Simulation summary

GaSc2Te in No. 63 by r2SCAN+rVV10 → formation energy -1.04 eV per atom
Al7InLa8O24 in No. 221, (211) facet by r2SCAN → surface energy 1.57 J/m²
MoSc in No. 221 by r2SCAN+rVV10 → density 6.31 g/cm³, energy above competing phases 443 meV/atom, cohesive energy 4.66 eV/atom, states at Fermi level 1.39 per eV per atom
Ga4Cr in No. 229 by r2SCAN → formation energy -0.10 eV per atom